{"compound": "Li5AgTe3", "space_group": "P-62m, No. 189", "method": "PET-OMAD-S (machine-learned potential)", "atomic volume [A^3/atom]": 24.3}
{"compound": "Cu2AlGaO4", "space_group": "Imm2, No. 44", "system": "+0.5% biaxial strain in the (001) plane", "method": "r2SCAN", "energy relative to the unstrained structure [meV atom⁻¹]": 0.644, "mean in-plane stress (negative in compression) [GPa]": 2.232}
{"compound": "Ca6As2Cl3Br3", "space_group": "P-4m2, No. 115", "method": "PBEsol", "crystal density [g cm⁻³]": 3.170, "mean nearest-neighbour distance [Å]": 2.851, "unit cell dimension a [Å]": 5.780, "lattice parameter c [Å]": 11.54}
{"compound": "SbFeO2F2", "space_group": "C2/c", "system": "+2% biaxial strain in the (100) plane", "method": "r2SCAN", "net magnetization [μ_B/atom]": 0.00}